DFT results

monoclinic HfO$_2$ in No. 14, Nb–vacancy defect pair (Nb$_{\mathrm{Hf}}$–V$_{\mathrm{O}}$), 3-fold Hf-coordinated O site, mean distance 2.08 Å, total magnetic moment 0 μB for q = +3 and 1 μB for q = +2 | HSE06 (remark: the pair isn't bound at some charges; such barriers missed their lab check, and real ones can be far lower) | E$_b$ (Marcus), electron capture, q = +3: 0.54 eV